| crystal | space group | method | ΔE$_f$ [eV per atom] |
|---|---|---|---|
| tetragonal Ta$_2$MoC$_2$ (tantalum molybdenum carbide) | I4/mmm | r²SCAN | -0.47 |